At the r2SCAN meta-GGA level, Ge substituting for O in GdVO4 in I41/amd (1 in 24) shows a net spin magnetization integrated over the cell of 44 μ_B and a largest atomic spin magnetic moment of 6.939 μ_B.